First-principles data

Formula & Symmetry & Method & Nearest neighbours (Co–F) [Å] & Nearest neighbours (Bi–F) [Å] \\
\hline
monoclinic Bi1 Co1 F5 & C2/c & r2SCAN+U & 1.98 & 2.22 \\